Computed values

At the vdW-DF-cx level, a neutral hafnium-on-rhenium antisite ($\mathrm{Hf_{Re}}$) in HfReSi (space group P31m, No. 157) (27-atom cell, from the pure elements) (remark: doubtful: it includes the strain energy of another functional's geometry) shows a defect formation enthalpy ΔH$_f$ of 1.36 eV. According to PET-OMAD-S (machine-learned potential), a neutral carbon-on-nitrogen antisite ($\mathrm{C_{N}}$) (site 1 of 2) in Ti$_4$CN$_3$ (space group Cmmm, No. 65) (32-atom cell, from the pure elements) has a defect formation enthalpy ΔH$_f$ of 1.96 eV. According to MACE-MPA-0 (machine-learned potential), a neutral La vacancy in KLaTi2O6 (space group P4/mmm) (40-atom cell, from the pure elements) has a defect formation enthalpy ΔH$_f$ of 12.22 eV. According to PET-MAD-S 1.6+D3(BJ) (machine-learned potential), neutral interstitial aluminum ($\mathrm{Al_{i}}$) in Ga$_2$Al$_2$P$_3$Sb (space group R3m, No. 160) (32-atom cell, from the pure elements) has a defect formation enthalpy ΔH$_f$ of 1.79 eV. At the PBE level, a neutral indium vacancy ($\mathrm{V_{In}}$) in CuPt-ordered In$_{0.5}$Al$_{0.5}$P (space group R3m, No. 160) (28-atom cell, from the pure elements) shows a defect formation enthalpy ΔH$_f$ of 3.90 eV. According to PBEsol, a neutral scandium-on-indium antisite ($\mathrm{Sc_{In}}$) (site 1 of 3) in ordered Sc$_{0.5}$In$_{0.5}$N (space group P3m1, No. 156) (36-atom cell, from the pure elements) has a defect formation enthalpy ΔH$_f$ of -4.22 eV. According to PBE, a neutral Se vacancy (site 3 of 3) in W2SSe3 (space group P3m1) (24-atom cell, from the pure elements) (remark: doubtful: it includes the strain energy of another functional's geometry) has a defect formation enthalpy ΔH$_f$ of 2.48 eV. At the SevenNet-0 (machine-learned potential) level, a neutral silicon-on-nickel antisite ($\mathrm{Si_{Ni}}$) in PtNiSi$_2$ (space group Pmc2$_1$, No. 26) (32-atom cell, from the pure elements) shows a defect formation enthalpy ΔH$_f$ of 1.94 eV. According to PBEsol, a neutral N vacancy (next to 4 In and 2 Sc) in Sc3In2AlN6 (space group Cm) (36-atom cell, from the pure elements) has a defect formation enthalpy ΔH$_f$ of 2.14 eV. According to PW91, a neutral sulfur vacancy ($\mathrm{V_{S}}$) in CuGaSSe (space group Cc, No. 9) (under +0.75% of biaxial strain in the (001) plane ({001} on the underlying tetragonal axes), 32-atom cell, from the pure elements) (remark: doubtful: it includes the strain energy of another functional's geometry) has a defect formation enthalpy ΔH$_f$ of 2.71 eV. According to MACE-MPA-0 (machine-learned potential), a neutral Re-on-Ti antisite in Ti2ReB2 (space group P4/mbm) (30-atom cell, from the pure elements) has a defect formation enthalpy ΔH$_f$ of 1.04 eV. At the PBEsol level, a neutral hydrogen interstitial defect ($\mathrm{H_{i}}$) in ordered Hf$_{0.75}$Ti$_{0.25}$O$_2$ (space group I-42m, No. 121) (24-atom cell, from the pure elements) shows a defect formation enthalpy ΔH$_f$ of 1.94 eV. At the r²SCAN level, a neutral barium vacancy ($\mathrm{V_{Ba}}$) in cubic perovskite BaZrO$_3$ (40-atom cell, from the pure elements) shows a defect formation enthalpy ΔH$_f$ of 9.51 eV. According to r²SCAN+D3(BJ)-ATM, a neutral sulfur-on-selenium antisite ($\mathrm{S_{Se}}$) (site 3 of 3) in In$_3$GaSe$_3$S (space group P3m1, No. 156) (32-atom cell, from the pure elements) (remark: doubtful: it includes the strain energy of another functional's geometry) has a defect formation enthalpy ΔH$_f$ of -0.23 eV. At the PET-MAD-S 1.6 (machine-learned potential) level, a neutral molybdenum vacancy ($\mathrm{V_{Mo}}$) (site 1 of 5) in ordered W$_{0.125}$Mo$_{0.875}$N (space group Pmm2, No. 25) (32-atom cell, from the pure elements) shows a defect formation enthalpy ΔH$_f$ of 0.27 eV. According to PET-OMAD-S+D3(BJ) (machine-learned potential), neutral interstitial cadmium ($\mathrm{Cd_{i}}$) in sphalerite-type CdSe (32-atom cell, Se-rich) has a defect formation enthalpy ΔH$_f$ of 3.02 eV. According to LDA, a neutral selenium-on-sulfur antisite ($\mathrm{Se_{S}}$) in Zr$_3$S$_2$Se$_4$ (space group P-3m1, No. 164) (36-atom cell, from the pure elements) (remark: doubtful: it includes the strain energy of another functional's geometry) has a defect formation enthalpy ΔH$_f$ of 0.50 eV. At the PBE level, a neutral carbon interstitial defect ($\mathrm{C_{i}}$) in Be (space group P6$_3$/mmc, No. 194) (36-atom cell, from the pure elements) (remark: doubtful) shows a defect formation enthalpy ΔH$_f$ of 3.83 eV. At the optB88-vdW level, a neutral tungsten vacancy ($\mathrm{V_{W}}$) in 2H-WSe$_2$ (under +2.4% of biaxial strain in the (0001) plane, 24-atom cell, Se-rich) (remark: doubtful: it includes the strain energy of another functional's geometry) shows a defect formation enthalpy ΔH$_f$ of 2.69 eV. At the RPBE level, a neutral tungsten vacancy ($\mathrm{V_{W}}$) (site 2 of 2) in W$_2$MoCrN$_4$ (space group Cm, No. 8) (24-atom cell, from the pure elements) (remark: doubtful: it includes the strain energy of another functional's geometry) shows a defect formation enthalpy ΔH$_f$ of -1.55 eV. At the r²SCAN level, a neutral aluminum-on-lithium antisite ($\mathrm{Al_{Li}}$) in γ-LiAlO$_2$ (32-atom cell, from the pure elements) (remark: doubtful: it includes the strain energy of another functional's geometry) shows a defect formation enthalpy ΔH$_f$ of 4.34 eV. At the LDA level, a neutral lithium interstitial defect ($\mathrm{Li_{i}}$) in HfTe$_2$ (space group P-3m1, No. 164) (under +1.2% of biaxial strain in the (0001) plane, 27-atom cell, Te-rich) (remark: doubtful: it includes the strain energy of another functional's geometry) shows a defect formation enthalpy ΔH$_f$ of -1.43 eV. At the revPBE level, a neutral V vacancy in TiVO4 (space group P1) (36-atom cell, from the pure elements) (remark: doubtful: it includes the strain energy of another functional's geometry) shows a defect formation enthalpy ΔH$_f$ of 4.64 eV. At the PBE+D3(BJ) level, a neutral Al vacancy (site 4 of 5) in Al5N2PAs2 (space group R3m) (30-atom cell, from the pure elements) (remark: doubtful: it includes the strain energy of another functional's geometry) shows a defect formation enthalpy ΔH$_f$ of 2.41 eV. According to PBE, a neutral B vacancy (site 1 of 3) in YB4 (space group P4/mbm) (40-atom cell, Y-rich) has a defect formation enthalpy ΔH$_f$ of 2.03 eV. At the LDA level, a neutral Tl vacancy in Na6TlBi (space group R-3m) (32-atom cell, from the pure elements) (remark: doubtful: it includes the strain energy of another functional's geometry) shows a defect formation enthalpy ΔH$_f$ of 0.57 eV. According to SevenNet-0 (machine-learned potential), a neutral oxygen vacancy ($\mathrm{V_{O}}$) in t-HfO$_2$ (under -3% of biaxial strain in the (001) plane, 24-atom cell, O-rich) has a defect formation enthalpy ΔH$_f$ of 6.45 eV. According to LDA, a neutral nitrogen vacancy ($\mathrm{V_{N}}$) (site 3 of 4) in YSc$_2$N$_3$ (space group P2/m, No. 10) (24-atom cell, from the pure elements) (remark: doubtful: it includes the strain energy of another functional's geometry) has a defect formation enthalpy ΔH$_f$ of 3.84 eV. At the PBE level, a neutral Co interstitial in IrCoSi4 (space group R-3m) (24-atom cell, from the pure elements) (remark: doubtful: it includes the strain energy of another functional's geometry) shows a defect formation enthalpy ΔH$_f$ of 0.14 eV. At the PET-OMat-S (machine-learned potential) level, neutral interstitial cesium ($\mathrm{Cs_{i}}$) in CsCl-type CsI (space group Pm-3m, No. 221) (32-atom cell, Cs-rich) shows a defect formation enthalpy ΔH$_f$ of 1.36 eV. At the PBEsol level, a neutral oxygen vacancy ($\mathrm{V_{O}}$) (5-fold site) in HgBa$_2$CuO$_4$ (space group P4/mmm, No. 123) (32-atom cell, from the pure elements) shows a defect formation enthalpy ΔH$_f$ of 2.24 eV. According to SevenNet-0 (machine-learned potential), a neutral bismuth vacancy ($\mathrm{V_{Bi}}$) (site 1 of 2) in monoclinic BaBiO$_3$ (space group C2/m, No. 12) (30-atom cell, from the pure elements) has a defect formation enthalpy ΔH$_f$ of 4.03 eV.